Calculated properties

With mBJ, we obtain for Sr2MoWO8 (I-4) a computed electronic band gap of 4.55 eV. Calculations on cubic thorium dioxide (Fm3̄m) (at 3 GPa) with DD-RSH-CAM yield a computed electronic band gap of 7.22 eV. In the lab, ThO2 (Fm-3m) at ambient pressure shows an optical gap of 6.0 eV (approximate value).